Simulation summary

Within vdW-DF2, Cl substituting for Se in Sc5Se4S (space group I4/m) (1 in 12) (remark: doubtful: it includes the strain energy of another functional's geometry) is found to have a ΔE_sub of 0.55 eV.
Within PET-OMAD-S (machine-learned potential), Pb at the Ga position (next to 3 As and 1 P) in orthorhombic Ga₇P₄As₃ (space group #44) (1 of 14 replaced) is found to have a ΔE_sub of 1.66 eV.
Within SG4, P at the Si position (site 4 of 9) in orthorhombic Sn₂GeSi₉ (space group #25) (1 of 36 replaced) (remark: doubtful) is found to have a ΔE_sub of 0.03 eV.
Within PBEsol, O substituting for C (site 2 of 3) in Ti4W4C5 (space group R3m) (1 in 10) is found to have a ΔE_sub of -2.01 eV.
O at the S position in rhombohedral Pd₃In₂S₂ (space group #166) (1 of 8 replaced) was studied in r2SCAN, where its ΔE_sub equals 0.01 eV.
Within HSE06, S at the O position (2-fold site) in trigonal SrAl₂Ge₂O₈ (space group #147) (1 of 24 replaced) (remark: doubtful: it includes the strain energy of another functional's geometry) is found to have a ΔE_sub of 3.81 eV.
Within MACE-MPA-0 (machine-learned potential), Y at the Sr position in tetragonal SrPtAs (space group #109) (1 of 10 replaced) is found to have a ΔE_sub of -0.43 eV.
Ge at the Ga position in hexagonal Ti₄NiGaN₂ (space group #187) (1 of 4 replaced) was studied in r2SCAN, where its ΔE_sub equals -0.11 eV.
Within HSE06, As at the Si position (6-fold site) in hexagonal ScIr₆Si₄ (space group #187) (1 of 12 replaced) (remark: doubtful: it includes the strain energy of another functional's geometry) is found to have a ΔE_sub of 1.13 eV.
Within r2SCAN, P at the Ge position (site 2 of 7) in triclinic Sn₂Si₅Ge₇ (space group #1) (1 of 14 replaced) (remark: doubtful) is found to have a ΔE_sub of 0.31 eV.
Within HSE06, Zr at the La position in hexagonal La₃HfBi₅ (space group #193) (1 of 12 replaced) is found to have a ΔE_sub of 2.49 eV.
Cd at the Nb position (site 2 of 2) in distorted 1T-NbTe₂ (1 of 9 replaced) was studied in PBEsol, where its ΔE_sub equals 2.02 eV.